First-principles data

rhombohedral CsNa2CeI6 [R3, #146] was studied in r2SCAN+U shifted to the HSE06 gap, where its refractive index extrapolated to infinite wavelength equals 1.74, its high-frequency relative permittivity equals 3.04, its refractive index at a wavelength of 589 nm equals 1.78, its birefringence in the long-wavelength limit equals 0.003, its optical anisotropy Δn (589 nm) equals 0.003 and its Abbe coefficient equals 32.